DFT results

A sheet of SrBiS2F was studied in hybrid DFT (HSE06), where its electron affinity equals 4.18 eV.
A sheet of SnSb2Te4 [R-3m] (1 layer) was studied in DFT (LDA), where its electron affinity equals 4.46 eV.
Within HSE06@PBE, a (010)-oriented ordered GaAs0.8Sb0.2 surface [Cm] (thickness t = 6.1 Å) is found to have an electron affinity of 4.54 eV.
a (111)-oriented cesium hexachlorogermanate surface [Fm-3m] (thickness t = 17.7 Å) was studied in PW91, where its electron affinity equals 4.28 eV.
The (001) surface of KSbS2 [C2/c] (14.6 Å film) was studied in PBE0@PBE, where its electron affinity equals 2.75 eV.
Within DFT (LDA), a (010)-oriented monoclinic copper germanium sulfide surface (thickness t = 16.7 Å) is found to have an electron affinity of 4.88 eV.
a (11-20)-oriented wurtzite aluminum antimonide surface (thickness t = 13.1 Å) was studied in DFT-PBEsol, where its electron affinity equals 3.91 eV. Experimentally, AlSb (cubic, F-43m) has an electron affinity of 3.6 eV.
A two-dimensional crystal of ordered In0.5Ga0.5S0.5Se0.5 [R3m] (4L) was studied in PBE0@PBE (remark: doubtful), where its electron affinity equals 3.51 eV.